Simulation summary

Mo2N [I41/amd], -0.5% biaxial strain in the (001) plane | DFT-PBEsol | cell parameter a: 4.195 Å | unit-cell parameter c: 7.999 Å | volumetric mass density: 9.716 g/cm³ | average nearest-neighbor distance ⟨dNN⟩: 2.079 Å | shortest N–neighbor distance in the first coordination shell: 2.079 Å | longest center-to-vertex distance in the N coordination polyhedron: 2.099 Å [expt.: unstrained Mo2N (tetragonal, I41/amd): a = 4.21, c = 8.06 Å; unstrained Mo2N (β, tetragonal, I41/amd): density = 9.3 g/cm³]
Al7P3Sb4 [R3m] | DFT-PBEsol | volumetric mass density: 3.604 g/cm³ | average nearest-neighbor distance ⟨dNN⟩: 2.486 Å | cell parameter a: 4.145 Å | unit-cell parameter c: 71.42 Å | mean Al-site bond distance (CN = 4): 2.546 Å
PbSe, two-dimensional structure, lattice parameters set to SnSe values | DFT-PBE | ionisation energy: 4.3 eV
MoFeSn [P63/mmc], biaxial ε∥ = -2%, (0001) plane | SCAN | density of states within about 0.2 eV of the Fermi energy: 0.488 states/eV per atom | largest on-site spin moment: 2.585 μ_B
defect chalcopyrite HgGa2Se4 | WC | calculated smallest direct gap: 0.906 eV [expt.: smallest direct gap = 1.95 eV (thiogallate, 300 K, optical)]
SnS2, two-dimensional structure, isotropic in-plane strain of +3% | PW91 | strain energy: 17.65 meV per atom | mean normal membrane stress (tension positive): 2.192 N/m
InWN2 [P63/mmc] | DFT-PBEsol (remark: doubtful) | density of states within about 0.4 eV of the Fermi energy: 0.418 states/eV per atom
Hf2CN [R-3m] | MS2 | calculated bandgap energy: 0.0 eV
GaAlSb2 [Cm] | PET-MAD-S 1.6 (machine-learned potential) | elastic Debye temperature θD: 263.7 K
CdZrCSe [P3m1], +2% uniaxial strain along [0001], other dimensions held | hybrid DFT (HSE06) | calculated smallest direct gap: 1.724 eV
SrPbHfTiO6 [I-4], biaxial ε∥ = -1%, (100) plane | DFT-PBEsol | unit-cell parameter c: 7.981 Å | volumetric mass density: 8.147 g/cm³ | average nearest-neighbor distance ⟨dNN⟩: 2.088 Å | shortest O–neighbor distance in the first coordination shell: 1.938 Å | longest center-to-vertex distance in the O coordination polyhedron: 2.062 Å | strain along the (100) plane normal: 0.843 %
Cd2PI [R3m], biaxial ε∥ = -0.5%, (0001) plane | PET-OMat-S+D3(BJ) (machine-learned potential) | strain energy: 0.454 meV per atom | half-trace of the in-plane stress tensor (compression negative): -0.480 GPa